First-principles data

GGA-PBE gives ScYSi2O7 (C2, monoclinic) a shortest Sc nearest-neighbour distance of 2.124 Å and a distance from Sc to its farthest first-shell neighbor of 2.164 Å.